{"formula": "HfAl4C4 (hafnium aluminum carbide)", "sg": "P-3m1", "xc": "r²SCAN", "C_abs/V of a small sphere in water (400–700 nm) [μm²/μm³]": 11, "C_abs/V of a small sphere in water (700–1350 nm) [μm²/μm³]": 3.4}
{"formula": "La2Cd3Sn3 intermetallic", "sg": "Pmmm", "xc": "r²SCAN", "C_abs/V of a small sphere in water (400–700 nm) [μm²/μm³]": 19, "C_abs/V of a small sphere in water (700–1350 nm) [μm²/μm³]": 3.7}
{"formula": "Ba2Ge2Si", "sg": "C2/m", "xc": "r²SCAN", "C_abs/V of a small sphere in water (400–700 nm) [μm²/μm³]": 17, "C_abs/V of a small sphere in water (700–1350 nm) [μm²/μm³]": 7.7}
{"formula": "Pd8InGa2 intermetallic", "sg": "Immm", "xc": "r²SCAN", "C_abs/V of a small sphere in water (400–700 nm) [μm²/μm³]": 18, "C_abs/V of a small sphere in water (700–1350 nm) [μm²/μm³]": 4.9}